DFT results

With r²SCAN, we obtain for Cd₄Al₆O₁₃ (R3̄, #148) a volume of 12 Å³ per atom.
With r2SCAN+rVV10, we obtain for KLaTi₂Bi₂O₂ (P4/nmm, #129) a volume of 22 Å³ per atom.